Computed values

[PET-MAD-S 1.6 (machine-learned potential)] Al2Ga3InAs2Sb4 (P1, No. 1), P1 ordering, 36% unlike pairs: energy per atom referenced to the P1-ordered phase with 50% unlike pairs = 6.546 meV/atom
[HSE06 hybrid DFT] ordered NiBr0.5Cl1.5 (P1, No. 1), P1 ordering, 36% unlike pairs (remark: doubtful: it includes the strain energy of another functional's geometry): energy per atom referenced to the P1-ordered phase with 50% unlike pairs = -0.770 meV/atom
[PBEsol+D3(BJ)] Ga2ZnSeTe3 (P1, No. 1), P1 ordering, 42% unlike pairs (remark: doubtful: it includes the strain energy of another functional's geometry): energy per atom referenced to the P1-ordered phase with 50% unlike pairs = 2.872 meV/atom